Computed values

At the DFT (r2SCAN) level, Ba₃Rh₃Cu₂IrSn₆ (F222, #22) (remark: doubtful: the cell and its end members may not have kept one structure) shows an energy of mixing ΔE_mix (reference states: BaRhIrSn₂ and BaRhCuSn₂, both in space group I-4m2) of -2.490 meV/atom.